{"compound": "Ca3N2", "space_group": "Pbca", "system": "temperature: 300", "method": "r2SCAN", "maximum directional lattice thermal conductivity at room temperature from the Boltzmann transport equation with r2SCAN [W/mK]": 4.90, "κL (avg., isotopically pure, 300 K, r2SCAN-BTE) [W/mK]": 4.52, "four-phonon (4ph) share of scattering among the phonons responsible for heat transport at room temperature from the Peierls–Boltzmann equation in r2SCAN [%]": 3.0, "phonon MFP at 50% of cumulative κL at room temperature from the Boltzmann transport equation with r2SCAN [nm]": 35.2, "κph,a (300 K, r2SCAN BTE) [W/mK]": 4.90, "BTE-calculated b-direction phonon thermal conductivity κph at room temperature in r2SCAN [W/mK]": 4.34}